{"compound": "TiSi2", "space_group": "Fddd", "system": "randomly placed Sn atoms on Si sites, 2.9 per 100 lattice sites, or 4% of the Si sites", "method": "r2SCAN on PBEsol geometries", "Fermi-level DOS per atom [states/(eV atom)]": 0.35}
{"compound": "hafnium mononitride", "space_group": "Fm-3m", "system": "self-supporting film (orientation (100), thickness 1.35 nm), thickness of 6 atomic planes", "method": "DFT-r2SCAN", "Fermi-level DOS per atom [states/(eV atom)]": 0.250}
{"compound": "nickel monosilicide", "space_group": "Pnma", "system": "self-supporting film (orientation (001), thickness 1.11 nm), 16 atomic planes, both surfaces ending in Si 0.59 Å above the adjacent Ni plane as cut, ordered F overlayer adsorbed on the upper surface at a coverage of 5.9 atoms nm⁻²", "method": "RPBE on rescaled r2SCAN geometries", "electronic density of states D(E_F) per atom of the conducting material [states/(eV atom)]": 0.420}
{"compound": "molybdenum", "space_group": "Im-3m", "system": "germanium atoms randomly occupying molybdenum lattice sites, 12.0 defects per 100 lattice sites", "method": "DFT-PBEsol", "Fermi-level DOS per atom [states/(eV atom)]": 0.59}
{"compound": "Ti72Si18O10 (amorphous)", "system": "formed by rapid cooling of the melt", "method": "r2SCAN on PBEsol geometries", "remark": "a learned potential made the glass", "DOS(E_F) [states/(eV atom)]": 0.86}
{"compound": "W", "space_group": "Im-3m", "system": "randomly placed Zn atoms on W sites, 12.0 per 100 lattice sites", "method": "LDA on PBEsol geometries", "Fermi-level DOS per atom [states/(eV atom)]": 0.51}
{"compound": "OsAl intermetallic", "space_group": "Pm-3m", "system": "self-supporting film (orientation (110), thickness 1.48 nm), thickness of 7 atomic planes", "method": "PBEsol on rescaled r2SCAN geometries", "Fermi-level DOS per atom [states/(eV atom)]": 0.828}
{"compound": "Mo3Si", "space_group": "Pm-3n", "system": "free-standing 0.59 nm diameter [111] nanowire, 16 atoms per repeat, as Mo12Si4", "method": "PBEsol + non-self-consistent spin-orbit coupling on rescaled r2SCAN geometries", "remark": "functionals differ widely on its moments", "broadened density of states at the Fermi level (E_F in the band gap) [states/(eV atom)]": 0.418}